Simulation summary

Crystal & Case & Theory & Remark & Minimum bond distance r$_{min}$(Ru–Ru) [Å] & Maximum bond distance r$_{max}$(Ru–Ru) [Å] & Ru–N(ads) bond length [Å] & Ru–Ta(ads) bond length [Å] \\
\hline
bare Ru(0001) slab & surface Ru atom (bonded to 9 Ru, and to N and Ta of the adsorbate; 0.2 Å above the adsorbate-free surface's top heavy atom) beside intact adsorbed Ta(NMe2)5, surface coverage 0.99 nm⁻² & r2SCAN+rVV10 & at best metastable, as a reacted form is lower & 2.69 & 2.77 & 2.18 & 2.87 \\